Simulation summary

OSG (SiCOH) with two methyl groups per three Si atoms (modeled as Si₂₇C₁₈O₄₅H₅₄), one CO molecule by rev-vdW-DF2 on r2SCAN+rVV10 geometries (remark: not checked against measurements; the glass is a bond-switching model; in some cells a lower path may be missing, or the top is approximate, as no saddle converged, or one of the path's saddles is unconfirmed, so the barrier may be too low) → median permeation activation energy E_P (5 cells, maximum along the most favorable pathway through the glass, measured from the free gas) 0.24 eV, median percolation barrier for diffusion through 5 glass cells, each measured from its deepest site 0.46 eV
SiO₂ in a low-density amorphous state, one He atom, at one supercell's bottleneck, with a closest He–O contact of 2.85 Å and its centre 2.83 Å from the nearest atom of the empty host by r2SCAN+rVV10 (remark: not checked against measurements; the glass is a bond-switching model; what the saddle joins is unconfirmed) → E_a for permeation (highest transition state on the easiest route through the glass vs. the free gas) -0.02 eV, diffusion activation energy E_D (maximum along the most favourable pathway through the glass, measured from the most stable site) 0.02 eV, ΔZPE (permeation barrier) 0.01 eV